Computed values

HSE06 hybrid DFT gives Sc5ZrP6 [C2/m] (remark: doubtful: it includes the strain energy of another functional's geometry) an enthalpy of formation of -1.70 eV per atom. HISS predicts that MgI2 (magnesium diiodide) [No. 166] has a CBM effective mass of 0.54 m_e. DFT-LDA predicts that a (100) slab of YFeCrSi2 [No. 119] (film thickness 7.7 Å) has a magnetic moment of 0.57 μB per atom. TM predicts that a (101) slab of SrGaAlS4 [No. 125] (film thickness 9.2 Å) has a calculated direct band gap of 2.716 eV. PBEsol+DMFT predicts that a (010) slab of La2NiAgZn [No. 11] (film thickness 6.7 Å) has a largest local d moment surviving at long times in the paramagnet of 0.049 Bohr magnetons, a maximum instantaneous local moment of a d shell of 1.020 Bohr magnetons and a m*/m_band of 1.046. HSE06 hybrid DFT gives a neutral Ge interstitial in GeSi2 [P63/mmc] (36-atom cell, Si-rich) (remark: doubtful: it includes the strain energy of another functional's geometry) a defect formation energy of 3.50 eV. vdW-DF2 gives a (001) slab of Sc3Hf2N4 [No. 12] (film thickness 20.2 Å) (remark: doubtful: it includes the strain energy of another functional's geometry) a surface energy γ of 1.73 J/m2. DFT-LDA gives a (11-20) slab of CaHgBr2 [No. 166] (film thickness 6.2 Å) a surface energy γ of 0.30 J/m2. r2SCAN meta-GGA gives ZrNi6Sb [No. 123] a density of states within about 0.4 eV of the Fermi energy of 0.538 states/eV per atom. r2SCAN meta-GGA predicts that In substituting for Al in Rb2LiAlF6 [P-3m1] (1 in 6) has a length of lattice vector a of 5.885 Å, a cell length c of 4.962 Å, a mean dopant–neighbour distance over the 6 closest atoms of 2.067 Å and a ΔV_atom/V_atom of 2.101 %. r²SCAN+rVV10 predicts that a substitutional Si impurity at the Ni site in ilmenite-type nickel titanium trioxide (sublattice concentration 1/8) (remark: not the ground state) has a substitution energy of -1.28 eV. SOGGA predicts that a substitutional La impurity at the Y site in Y3Ni2AuIn3 [No. 157] (sublattice concentration 1/9) has a substitution energy of 0.20 eV.